Computed values

Within DFT-PBEsol, trigonal Al3As6Ga2In [P3m1] is found to have a lattice parameter a of 4.054 Å and a c-axis lattice parameter of 20.04 Å.

Within PET-MAD-S 1.6 (machine-learned potential), monoclinic Al3As3GaSb [Pm] is found to have a bulk modulus K of 62 GPa.

A (110) slab of anatase titania [I4_1/amd] (5.3 Å thin film) was studied in DFT-PBEsol, where its surface energy per unit area equals 1.07 J/m². In experiments on TiO2 (anatase, I41/amd), the mean surface energy is 0.74 J/m² (anhydrous surface).

Within DFT-PBEsol, a (110) slab of rock-salt lithium chloride (16.1 Å thin film) is found to have an ionization energy of 6.67 eV.

Within DFT-PBEsol, Bi substituting for Ge in GeSi4 [Cm] (1 in 6) is found to have a lattice parameter a of 6.770 Å, a lattice constant b of 19.42 Å, a c-axis lattice parameter of 3.898 Å, a ⟨d⟩ from the doped site to its 4 NNs of 2.660 Å and a per-atom volume change ΔV/V_0 of 1.891 %.

Within LAK, a (001) slab of tetragonal lithium nitride hydride [I4_1/a] (4.9 Å thin film) is found to have an ionization energy of 2.58 eV.

Within DFT (r2SCAN), the B_{N} defect (next to 3 Hf and 3 Ti) in rhombohedral CHf2N4Ti3 [R-3m] (25% B-doped) is found to have a density of states within about 0.4 eV of the Fermi energy of 0.344 states/eV per atom.

Within DFT-PBEsol, the neutral P_{i} defect in monoclinic As7Ga2In6P [Pm] (32-atom simulation cell) is found to have a calculated HOMO-LUMO energy gap ΔE_HL of 0.000 eV.

Within DFT-PBE, orthorhombic nickel monosilicide [Pnma] is found to have a density of states within about 0.4 eV of the Fermi energy of 0.266 states/eV per atom.

The neutral In_{P} defect (next to 6 In) in trigonal AlIn2P3 [P-3m1] (24-atom simulation cell) was studied in DFT-PBEsol, where its mean radial displacement of the defect's first coordination shell (positive outward) equals 0.176 Å and its maximum host-atom displacement equals 0.178 Å.

Within DFT-PBE, the (100) surface of Hf3Ge2 [P4/mbm] (7.1 Å film) (remark: doubtful: it includes the strain energy of another functional's geometry) is found to have a surface energy per unit area of 2.17 J/m².

Within DFT (LDA), a (101) slab of tetragonal titanium diantimonide [I4/mcm] (8.7 Å thin film) is found to have a work function of 4.45 eV.

A (10-10) slab of rhombohedral Pb5Sb [R32] (5.2 Å thin film) was studied in DFT (LDA) (remark: doubtful: it includes the strain energy of another functional's geometry), where its surface energy per unit area equals 0.48 J/m².

Within DFT (r2SCAN), a (100) slab of tetragonal BCLa [I4mm] (9.9 Å thin film) is found to have an ionization energy of 2.39 eV.

Within PET-OMAD-S (machine-learned potential), the (010) surface of TiMoCo [Ima2] (11.7 Å film) is found to have a surface energy per unit area of 2.68 J/m².

Within MACE-MPA-0 (machine-learned potential), rhombohedral Al2As2In3P3 [R3m] is found to have a lowest zone-center optical phonon frequency (negative if imaginary) of 35.87 1/cm.